[r²SCAN+rVV10] ScF₃(100) surface at its five-coordinated site, ligand transfer F* + HI → I* + HF, which hands I to a top Sc atom (originally bonded to 5 F), 1.62 nm² supercell: length of the new I-Sc bond in the product = 3.05 Å